Compound & System & Method & Remark & log₁₀(r(TiSi$_{2}$(001))/r(HfO$_{2}$)), T = 150 °C & log₁₀(r(TiSi$_{2}$(001))/r(HfO$_{2}$)), T = 250 °C & log₁₀(r(TiSi$_{2}$(001))/r(HfO$_{2}$)), T = 350 °C \\
\hline
bare C54-TiSi$_{2}$(001) substrate against an amorphous HfO$_{2}$ substrate with 6.7 × 10¹⁴ OH/cm² & initial uptake of tetrakis(dimethylamido)hafnium after the inhibitor 3-hexyne (100 Pa; a full layer wherever it stays), precursor at 10 Pa & transition-state theory on optB88-vdW//r2SCAN+rVV10 (no better than guessing on published processes) & r2SCAN+rVV10 missed its lab check on sticking probabilities; first steps on ideal surfaces, not a film's selectivity; one patch of a glass that a learned potential made; the slab has a lower form; this approach missed its lab check on selectivity; uptake on TiSi2(001) is rough & -21.2 & -19.2 & -17.9 \\